Simulation summary

Compound, Symmetry, System, Functional, Result
SrCa2Ga2, I4/mmm, "(100) surface, 12.1 Å thick film", DFT-HSE06, work function φ 2.8 eV
CuAl7, P4/mmm, "neutral Cu(Al) defect (site 3 of 4), Al-rich limit, 32-atom supercell", SevenNet-l3i5 (machine-learned potential), defect formation energy -0.1 eV